{"formula": "single Mn adatom at a square-microfacet (A-type) step on the Ir(111) surface", "xc": "GGA-PBEsol", "energy at the step's foot relative to the terrace [eV]": -1.170}